At the r²SCAN+rVV10 level, CsTlNiSe2 (Imm2) shows a mean electron mass of 0.61 electron masses.
At the vdW-DF-cx level, Al3Ni2CoPt2 (R3m, No. 160) shows a density of states within about 0.4 eV of the Fermi level of 0.873 states/eV per atom, a spin polarisation near the Fermi level of -41.68 % and a largest spin moment on one atom of 1.271 μB.